{"formula": "AlB3P2As2", "sg": "#156", "case": "biaxially strained by +2% in the (0001) plane", "xc": "HSEsol", "E_strained − E_unstrained [meV/atom]": 10.23, "half-trace of the in-plane stress tensor (compression negative) [GPa]": 5.673}
{"formula": "AuLi2Si", "sg": "#216", "xc": "r²SCAN", "ρ_calc [g cm⁻³]": 7.197, "average nearest-neighbour interatomic distance [angstrom]": 2.616, "unit-cell parameter a [angstrom]": 6.042, "⟨dNN⟩ (Si site, 8-fold coordination) [angstrom]": 2.616}
{"formula": "Zr3N2", "sg": "#166", "xc": "r2SCAN+SOC", "remark": "doubtful: the average over energy may be far from the value at the Fermi level itself, and can even change the other way", "density of states within about 0.2 eV of the Fermi energy [states/eV per atom]": 0.425}
{"formula": "AuCuIn2Te4", "sg": "I-42m", "xc": "B3LYP", "calculated band gap [eV]": 0.49}